DFT results

According to LAK, CaCu$_4$In in F$\bar{4}$3m (r2SCAN structure) has a resistivity–mean free path product, constant-λ approximation of 12.0 ×10⁻¹⁶ Ω m².
According to r2SCAN+rVV10, an N atom (bonded to O, and to 3 Ti of the surface) of intact adsorbed NO on TiN(111), with a full layer of O in the places of the next N, and H on one O in three (coverage 1.08 per nm²) (remark: an idealized termination; a bond of the surface opens) has a r(N-O) of 1.42 angstrom, a d$_{min}$(N_ads–Ti_surf) of 2.00 angstrom, a d$_{max}$(N–Ti) to the surface of 2.06 angstrom and a vertical offset Δz from the highest non-H atom of the pre-adsorption surface of 0.1 angstrom.
According to DFT (r2SCAN), an O dangling bond (backed by one Si) near the interface of SiO2 on Si(001) under 1.5% biaxial tension (5.4 Å into the amorphous SiO2 from interface 1, Fermi level at the VBM of Si, against H2 molecules) (remark: one site in one model; not checked against measurements) has a formation energy of the charge state -1 defect from the hydrogen-passivated site of 2.52 eV.
At the r2SCAN+rVV10 level, a surface Hf atom (bonded to 6 O, and to F of the adsorbate; 1.9 Å below the adsorbate-free surface's top heavy atom) beside intact adsorbed SF6 on HfO$_2$($\bar{1}$11) (monoclinic, hydroxylated, 2.3 terminal OH nm⁻² + 2.3 bridging OH nm⁻²) (coverage 0.76 per nm²) shows a shortest Hf–O bond length of 1.97 angstrom, a largest bonded Hf–O distance of 2.28 angstrom and a length of the Hf-F bond to the adsorbed species of 2.59 angstrom.
At the r2SCAN+rVV10//rev-vdW-DF2 level, the reaction Ir(Me-amd)(CO)2* → Ir(CO)2* + Me-amd* on Al/Ir-terminated IrAl(110) (Me-amd: N,N'-dimethylacetamidinate) (remark: the same calculation in rev-vdW-DF2 missed its lab check) shows an energy barrier for the surface reaction from the adsorbed initial state of 0.18 eV and a transition-state energy relative to the gas-phase reactant of -3.31 eV.
At the hybrid DFT (HSE06) level, N on O's site next to interstitial H in α-quartz SiO2 in P3221 (charge +1, spin 1/2, about C1 symmetry, nucleus: H with 1 N at 1.03 Å, part of the defect, 1.03 Å from the atom with the most spin) shows a ¹H HFC A$_{xx}$ (principal value of smallest magnitude) of -2.16 MHz, an intermediate-magnitude principal value of the ¹H hyperfine tensor of -66.8 MHz and a largest-magnitude principal value of the ¹H hyperfine tensor of -107 MHz.
According to DFT (r2SCAN), a Zn atom (bonded to 4 O at 1.97 to 1.99 Å) in a-InGaZnO$_4$ (cooling rate 3 K/ps) (defect-free, quenched sample 8) (remark: such values missed their lab check; a learned potential made the glass) has a C_Q(⁶⁷Zn) of -16.7 MHz and an electric field gradient asymmetry parameter of 0.47.
At the r2SCAN+rVV10 level, the hexagonal 4H polymorph of BaSnO$_3$ (stress-free) (remark: not checked against measurements; the 4H hexagonal cell's phonons weren't tested) shows an energy above the perovskite phase of 426.3 meV per formula unit.